First-principles data

crystal; symmetry; system; theory; result
In₆GaP₇; No. 160; -2.4% biaxial strain in the (0001) plane, other dimensions held; DFT (PBEsol); "mean distance to the nearest neighbour 2.462 Å; shortest distance from In to its first shell of neighbours 2.488 Å; longest distance from In to its first shell of neighbours 2.523 Å"
IrRu₃O₈; No. 65; -; DFT (PBE); lowest optical phonon at the zone centre (negative if imaginary) 186.4 cm⁻¹